Simulation summary

With PBEsol, we obtain for the (100) surface of YZrBi (P4/nmm) (4.3 Å film) a surface energy per unit area of 1.33 J/m2.

With LDA, we obtain for a (110) slab of AlPt₅ (P4/mmm) (5.9 Å thick) (remark: doubtful: it includes the strain energy of another functional's geometry) a surface energy per unit area of 2.21 J/m2.

Calculations on the (001) surface of MgPb2S3 (Immm) (12.2 Å film) with MS1 yield an E_vac − E_VBM of 4.68 eV.

Calculations on HgZn₃Se₄ (Cm) with HSE06 yield a theoretical band gap of 1.47 eV.

With PBEsol, we obtain for IrNiCuGa3 (P4mm) a cell volume per atom of 12.9 Å3/atom.

With HSE06, we obtain for a nanosheet of tungsten ditelluride (P6̄m2) (2-layer slab) an E_vac − E_VBM of 4.94 eV.

Calculations on a neutral Pt-on-Sn antisite in ScRuPtSn (I-4m2) (32-atom cell, from the pure elements) with SevenNet-0 (machine-learned potential) yield a formation energy of 0.41 eV.

With MACE-MPA-0 (machine-learned potential), we obtain for a (100) slab of Ga₂Ca₂Sr (P4/mbm) (12.3 Å thick) a surface energy per unit area of 0.56 J/m2.

Calculations on Ga₄InPSb₄ (R3m) with PET-OMat-S (machine-learned potential) yield a formation enthalpy of -0.11 eV/atom.

With GAM, we obtain for NiRhY₃ (P2₁/m) (remark: doubtful: it includes the strain energy of another functional's geometry) a formation enthalpy of -0.28 eV/atom.

With r2SCAN, we obtain for the neutral point defect Hf_{Nb} in NbHf₂TiC₄ (R3m) (32-atom supercell) an average DOS within approximately ±0.4 eV of the Fermi level of 0.192 states/eV per atom.

Calculations on the (0001) surface of Fe4Co3 (R-3m) (11.3 Å film) with r2SCAN+rVV10 yield an average DOS within approximately ±0.2 eV of the Fermi level of 0.406 states/eV per atom, a spin polarization P close to the Fermi level of -44.27 % and a maximum spin magnetic moment on a single atom of 3.268 μ_B.